A surface O atom (bonded to H and Hf, and to Ta of the adsorbate; 0.1 Å above the adsorbate-free surface's top heavy atom) beside the adsorbed product of the step O-H* + Ta(NMe2)5 → O-Ta(NMe2)4* + HNMe2 on hydroxylated m-HfO$_2$($\bar{1}$11) with terminal and bridging OH coverages of 2.3 and 2.3 nm⁻² (surface coverage 0.76 nm⁻²) was studied in r²SCAN ΔSCF on r²SCAN+rVV10 geometries (remark: its lab check passed, but had no case like this; the product may have lower forms), where its O 1s core-level binding energy (CLBE, from the surface's pre-adsorption vacuum level, aligned to one measured peak) equals 536.58 eV, its E$_B$(O 1s) − E$_B$(substrate O 1s) equals 1.38 eV, its O 1s BE shift from the substrate line (initial-state part only) equals 0.57 eV and its O 1s core-level shift from the substrate line (final-state part only) equals 0.81 eV.

A surface O atom (bonded to Si, and to Si of the adsorbate; 0.1 Å above the adsorbate-free surface's top heavy atom) beside the adsorbed product of the step O-SiH2(NHtBu)* + OH → O-SiH(NHtBu)(OH)* + H (earlier: SiH2(NHtBu)2 binds at O-H and loses NHtBu as tBuNH2) on α-cristobalite SiO2(101) with 4.9 single silanols per nm² (coverage 0.61 per nm²) was studied in HSE06 ΔSCF on r²SCAN+rVV10 geometries (remark: its lab check passed, but had no case like this; the product may have lower forms), where its O 1s core-level binding energy (CLBE, from the surface's pre-adsorption vacuum level, aligned to one measured peak) equals 537.83 eV and its E$_B$(O 1s) − E$_B$(substrate O 1s) equals -0.12 eV.